First-principles data

According to PET-OMat-S+D3(BJ) (machine-learned potential), Sb4Se3Te3 in P2/m, monoclinic has a volume of 29.0 Å³/atom.